| crystal | symmetry | functional | result |
|---|---|---|---|
| monoclinic Cu₂SiS₃ | #9 | r2SCAN meta-GGA | second-order elastic constant C11 140 GPa; second-order elastic constant C12 63.3 GPa; second-order elastic constant C13 51.7 GPa; second-order elastic constant C22 141 GPa; second-order elastic constant C23 52.6 GPa; second-order elastic constant C33 168 GPa |
| Tl₃Na₃GeI₈ | #166 | r2SCAN+rVV10 | vibrational free energy at 50 K 11 meV per atom; vibrational free energy at 100 K -1 meV per atom; vibrational free energy at 200 K -40 meV per atom; vibrational free energy at 298 K -92 meV per atom; vibrational free energy at 600 K -294 meV per atom; vibrational free energy at 1000 K -622 meV per atom |